According to r²SCAN+rVV10, an MFM capacitor at 0 V (ferroelectric: Pca21 Hf$_{0.5}$Zr$_{0.5}$O$_{2}$ (111), both electrodes: Ir (111)) (film thickness 8 cation planes, chemically ordered alloy, face-centered cubic iridium strained in-plane to match the film, atomically sharp interfaces, single-domain state, P measured from cubic fluorite) (remark: not checked against measurements) has a P$_{z}$(film center)/P$_{z}$(bulk) of 104 %.
According to r²SCAN+rVV10, an MFM capacitor at 0 V (ferroelectric: Pca21 Hf$_{0.5}$Zr$_{0.5}$O$_{2}$ (111), both electrodes: Pt (111)) (film thickness 6 cation planes, chemically ordered alloy, face-centered cubic platinum strained in-plane to match the film, atomically sharp interfaces, single-domain state, P measured from cubic fluorite) (remark: not checked against measurements; an electrode reconstructed) has a P$_{z}$(film center)/P$_{z}$(bulk) of 100 %.
At the r²SCAN+rVV10 level, a shorted MIM capacitor with a wurtzite Al$_{0.67}$Sc$_{0.33}$N(0001) dielectric and Pt(111) electrodes (MFM stack with abrupt interfaces, single-domain FE of 16 cation layers, lower-fraction cation in ordered zigzag chains, FCC platinum strained to the FE lattice) (remark: not checked against measurements) shows a P$_{z}$(film center)/P$_{z}$(bulk) of 101 %.
At the r²SCAN+rVV10 level, (0001)-oriented wurtzite-type Al$_{0.86}$Sc$_{0.14}$N between Ru(0001) electrodes at zero bias (8 cation layers thick, ordered alloy with zigzag minority-cation chains, hcp Ru strained to match the film, single domain, abrupt interfaces) (remark: not checked against measurements) shows a P$_{z}$(film center)/P$_{z}$(bulk) of 101 %.
According to r²SCAN+rVV10, a short-circuited SrRuO$_{3}$/PbTiO$_{3}$/SrRuO$_{3}$ (001) capacitor with a tetragonal P4mm film and RuO$_{2}$-terminated electrodes (t$_{FE}$ = 17 cation layers, PbO-terminated, film strain ε$_{xx}$ = ε$_{yy}$ = -2%, cubic perovskite SrRuO$_{3}$ strained to the FE lattice, sharp interfaces, single domain) (remark: not checked against measurements; carriers spilled into the film in r2SCAN+rVV10, so barriers and fields reflect a pinned band edge, not the interface) has a P$_{z}$(film center)/P$_{z}$(bulk) of 86 %.
According to r²SCAN+rVV10, a ferroelectric orthorhombic (Pca2_1) Hf$_{0.5}$Zr$_{0.5}$O$_{2}$ (001) film sandwiched between short-circuited SrO-terminated SrVO$_{3}$(001) electrodes (8 cation planes thick, ordered alloy, cubic perovskite SrVO3 strained to fit the film, abrupt single-domain model, polarization counted from cubic fluorite) (remark: not checked against measurements; the electrode is strained by up to 6.8%) has a P$_{z}$(film center)/P$_{z}$(bulk) of 113 %.
At the r²SCAN+rVV10 level, the Al/o-Hf$_{0.5}$Zr$_{0.5}$O$_{2}$/Al stack in short circuit ((001)-oriented Pca2_1 film, (110)-oriented metal) (film thickness 8 cation planes, chemically ordered alloy, face-centered cubic aluminum strained in-plane to match the film, atomically sharp interfaces, single-domain state, P measured from cubic fluorite) (remark: not checked against measurements; the electrode is strained by up to 6.9%; an electrode reconstructed) shows a P$_{z}$(film center)/P$_{z}$(bulk) of 106 %.
At the r²SCAN+rVV10 level, an MFM capacitor of tetragonal (P4mm) BaTiO$_{3}$ (001) with its Ni-terminated NiAl(001) top and bottom electrodes shorted (single-domain TiO$_{2}$-terminated slab, 17 cation layers thick, CsCl-type NiAl constrained to the slab's in-plane lattice, abrupt contacts) (remark: not checked against measurements; carriers spilled into the film in r2SCAN+rVV10, so barriers and fields reflect a pinned band edge, not the interface) shows a P$_{z}$(film center)/P$_{z}$(bulk) of 79 %.